First-principles data

tetragonal barium metatitanate, Mn(Ba) | DFT-HSE06 (remark: the perfect host is probably unstable at 0 K; this method missed its lab check on levels) | zero-phonon line energy E_ZPL for capture of a hole by the defect with charge 0: 2.23 eV | d_FC (hole capture, initial charge state 0): 1.97 eV | average phonon energy ⟨ħω⟩ for hole trapping at a defect of charge 0: 41 meV | lower bound on the HR factor for hole capture at charge 0: 48.6 | classical nonradiative hole-trapping barrier (defect charge 0 before capture): 0.01 eV
transition state for the insertion reaction Sn(CH3)4 + SiCl2 → Sn(SiCl2CH3)(CH3)3 in the gas phase, singlet reaction channel | ωB97X-D3(BJ) | absolute value of the imaginary frequency: 299 cm-1 | total Hirshfeld charge of the reactant 1 fragment: 0.22 e
amorphous Ga-Zn oxide (Ga:Zn = 1:2), Ga atom (bonded to 4 O at 1.83 to 1.86 Å) (the 3rd highest in coupling of 3 such), defect-free, quenched sample 4 | LAK on r2SCAN geometries (remark: such values missed their lab check; a learned potential made the glass) | ⁷¹Ga QCC (C_Q): -7.8 MHz
V_O in amorphous Sn-Zn-O (Sn:Zn = 2:1 at. ratio) | DD-PBE0 (remark: a learned potential made the glass; not checked against measurements) | standard deviation among sites of the lowest single-hop migration barrier of the vacancy, charge state +2: 0.44 eV
NiSi (nickel monosilicide) in Pnma, free-standing (100) nanofilm (thickness 1.28 nm), 20 atomic layers, Si termination top and bottom, bulk-truncated d_12(Si–Ni) = 0.87 Å, ordered Cl adatoms (5.4 nm⁻²) on the top face only, 300 K, I ∥ [010] | RPBE on rescaled r2SCAN geometries (remark: not checked against measurements) | ballistic-limit G/W: 7.75 G₀/nm | ballistic Landauer conductance per cross-sectional area G/A: 0.462 ×10¹⁵ S/m² | (G_bal/A)/(G_bal/A)_bulk: 0.821 | conductivity ratio σ/σ_bulk assuming equal, constant relaxation times: 0.503 | ballistic conductance ratio G/G_clean (same crystallographic direction): 0.895
freestanding monolayer h-BN, one impact of a neutral 25 eV F atom, incident along the normal, on a line that passes 0.71 Å from B at the top and 0.73 Å from N at the top, slab at 0 K | r2SCAN+rVV10 on r2SCAN geometries (remark: not checked against measurements; one trajectory, not a mean) | net energy change after the F impact: relaxed slab with the F plus whatever left it at rest, minus pristine slab plus free F: -1.47 eV
O vacancy with added F near the interface of SiO2 on Si0.75Ge0.25(001) strained to Si, at a depth of 0.4 Å in amorphous SiO2 from interface 1 | DFT-HSE06 (remark: one site in one model; its depth differs with its charge; this method missed its lab check) | thermodynamic charge transition level ε(+1/0) referenced to the Si0.75Ge0.25 valence band maximum: 0.61 eV
gallium zinc oxide (amorphous, 5 Ga per 1 Zn), O atom (bonded to 2 Ga and 1 Zn; 3.71 Å from the defect) at interstitial H (charge -1; as H on metal; nearest metals Ga at 1.6 Å, Ga at 1.6 Å, Ga at 2.9 Å, Ga at 3.0 Å and Ga at 3.3 Å) | DFT-r2SCAN (remark: not checked against measurements; a learned potential made the glass; usually not the lowest form at this charge; without the cell's charged background, about 0.2 eV higher per unit of positive charge; with the core hole its sign may differ) | initial-state contribution to the O 1s binding energy shift from the average over O atoms in the defect-free film: -0.03 eV | change in the atom's initial-state O 1s binding energy on introducing the defect: 0.06 eV